DFT results

| formula | space group | method | result |
|---|---|---|---|
| Sr$_7$CaIr$_2$O$_{12}$ | No. 155 | r²SCAN | cell volume per atom 15 A^3/atom |
| AgAlSiTe4 | I-4 | HSE06 with spin–orbit coupling | conductivity-to-relaxation-time ratio (undoped, a direction, 900 K) 0.00026 ×10¹⁸ per Ω m s; undoped conductivity σ along lattice vector c divided by scattering time τ at 900 K 0.00035 ×10¹⁸ per Ω m s |
| C8H10N4NiO6S2 | P-1 | r2SCAN+rVV10 | mean vibrational wavenumber of the Ni sublattice 180 cm-1; mean vibrational wavenumber of the C sublattice 915 cm-1; mean vibrational wavenumber of the O sublattice 473 cm-1; mean vibrational wavenumber of the N sublattice 771 cm-1; mean vibrational wavenumber of the H sublattice 1691 cm-1; mean vibrational wavenumber of the S sublattice 269 cm-1 |
| YNi$_3$AuB | No. 191 | r²SCAN | √⟨u_c²⟩ of Y at 298 K 0.106 angstrom; rms displacement of Y perpendicular to c at 298 K 0.079 angstrom; √⟨u_c²⟩ of Ni at 298 K 0.070 angstrom; rms displacement of Ni perpendicular to c at 298 K 0.077 angstrom; √⟨u_c²⟩ of Au at 298 K 0.065 angstrom; rms displacement of Au perpendicular to c at 298 K 0.074 angstrom |